Computed values

[r²SCAN] Ta4NiSi (space group P4/mcc), wavelength: 633, thickness: 10: chroma = 1, flat-surface solar absorptance = 42 %, VLT of a 10 nm film = 18 %, width of the spectral range with hyperbolic behavior = 0.00 eV